DFT results

bare α-quartz SiO2(0001), closed by siloxane bridges, band of the rock of CH3 bonded to N (mixed with the antisymmetric deformation of CH3 bonded to N; the highest in wavenumber of 4 such; one mode per cell) at the reacting site after the step SiMe3(NMe2) → SiMe3* + NMe2*, 1.4 nm² cell
functional: rev-vdW-DF2
remark: not checked against measurements; the product may have lower forms
absolute IR intensity A per cell (E-field perpendicular to the surface): 21 km/mol